(101) face of α-cristobalite (SiO$_{2}$) bearing 4.9 single silanols (≡Si–OH) per square nanometre, reaction O-SiH2(NHtBu)* + H → O-SiH(NHtBu)* + H2 (hydrogen abstraction by a radical; following O-H* + SiH2(NHtBu)2 → O-SiH2(NHtBu)* + tBuNH2; the grafted Si is bonded to one O of the surface), A$_{cell}$ = 1.63 nm² by HSE06-D3(BJ)//r2SCAN+rVV10 (remark: not checked against measurements; no saddle was found) → overall energy barrier including desorption (largest rise from any state to a subsequent one) 0.08 eV
Si(100)-(2×1) slab fully H-capped at the dimers, one H per dimer atom, etch step (*Si)2(*SiH)SiH + F2(g) → (*Si)2(*SiH)SiF + HF(g) (F2 replacing H), 1.18 nm² slab cell by ωB97M-V//r2SCAN+rVV10 with a CCSD(T) cluster correction (remark: r2SCAN+rVV10 missed its lab check on barriers; a lower path may exist; no saddle was found) → overall barrier including desorption (largest rise from any state to a later one) 0.36 eV
H diffusion into the Rh(111) surface, 1.8 H/nm², most stable site at depth ≤ 2.15 Å → most stable site at 2.15–4.3 Å depth by r2SCAN+rVV10 on rescaled rev-vdW-DF2 geometries (remark: the slab may have a lower magnetic state) → overall activation energy (no ZPE) 0.61 eV